Simulation summary

[PBEsol ΔSCF on r2SCAN+rVV10 geometries] bare Ru(0001), surface Ru atom (bonded to 9 Ru, and to N of the adsorbate; 0.1 Å above the adsorbate-free surface's top heavy atom; one of 2 alike) beside intact adsorbed Zr(NMe2)4, coverage 0.99 per nm² (remark: its lab check passed, but had no case like this): E_B(Ru 3d5/2) (E_F = 0, calibrated to one experimental line) = 279.81 eV, Ru 3d5/2 core-level shift with respect to the substrate line = -0.18 eV